Computed values

compound  space group  case  theory  remark  result
hexagonal CrSeS  P6₃mc  at 600 K  r2SCAN+rVV10  -  median vg of heat-carrying phonons along the κ_max direction 2.5 km/s; median phonon scattering time for heat-carrying modes in the direction of best heat conduction 12 ps
Ir2Se3  R-3c  holes  HSE06 + spin-orbit coupling  -  (S²σ/τ)_max at T = 300 K 13 ×10¹⁰ W/(m K² s); (S²σ/τ)_max at T = 600 K 34 ×10¹⁰ W/(m K² s); (S²σ/τ)_max at T = 900 K 53 ×10¹⁰ W/(m K² s)
rhombohedral Mo₂O₃  R3̄c  -  r2SCAN+U and HSE06  -  optical dielectric constant 6.89; ε0 − ε∞ 4.59; refractive index 2.62; birefringence Δn 0.014; sub-bandgap reflectance 0.201; electronic polarizability volume 9.52 Å³ per formula unit
tetragonal Mg₂Cd₃Se₅  I4̄m2  -  r2SCAN + spin-orbit coupling  -  intrinsic carrier concentration at 900 K 6.9e+14 cm^-3
rhombohedral BaCo₂(AsO₄)₂  R3̄  -  r2SCAN+U  without LO-TO splitting  ω_max(Γ) 903 cm-1
rhombohedral MnGe₂Te₄  R3̄m  -  r2SCAN+rVV10  -  net spin moment 0.00 μB/atom
orthorhombic MgAlB₁₄  -  -  DFT-r2SCAN  without LO-TO splitting  ω_max(Γ) 1065 cm-1
trigonal TlPt₂S₃  P3̄m1  -  DFT-r2SCAN  -  mean atomic volume 22.3 A^3/atom
tetragonal AgCuAl₂Se₄  I4̄2m  -  r2SCAN + spin-orbit coupling  The undoped crystal's own electrons and holes change the coefficient by 10 μV/K or more up to 10¹⁸ per cm³ at 900 K, and the second set's often at heavier doping and lower temperature too. Those values hang on the gap, and on giving electrons and holes the same relaxation time. r2SCAN usually makes a gap too narrow. HSE06 gives these bands a gap of 1.68 eV  thermopower S (undoped, T = 600 K) -678 uV/K; thermopower S (undoped, T = 900 K) -470 uV/K
monoclinic SbTeSe  C2/m  p-type carriers  r2SCAN + spin-orbit coupling  The undoped crystal's own electrons and holes change the coefficient by 10 μV/K or more up to 10¹⁹ per cm³ at 300 K, up to 10²⁰ at 600 K and up to 10²⁰ at 900 K, and the second set's often at heavier doping and lower temperature too. Those values, of which some even have their sign reversed, hang on the overlap, and on giving electrons and holes the same relaxation time. r2SCAN can close a real gap. HSE06 gives these bands a gap of 0.21 eV  (S²σ/τ)_max at T = 300 K 32 ×10¹⁰ W/(m K² s); (S²σ/τ)_max at T = 600 K 64 ×10¹⁰ W/(m K² s); (S²σ/τ)_max at T = 900 K 75 ×10¹⁰ W/(m K² s)
Mg3P2  P42/nmc  -  DFT-r2SCAN  -  average second-order on-site IFC of Mg atoms 93 N/m; average second-order on-site IFC of P atoms 134 N/m
orthorhombic Ca₂HfS₄  Cmmm  -  DFT-r2SCAN  -  calculated band gap Eg 2.08 eV